With DFT (r2SCAN), we obtain for LaGaSi (P63/mmc) a wavelength at the reflectance minimum of 480 nm and a R at the reflectance dip of 38 %. With DFT (r2SCAN), we obtain for Ba2Zn4Ga3Ge (P-4m2, tetragonal) a wavelength at the reflectance minimum of 480 nm and a R at the reflectance dip of 51 %.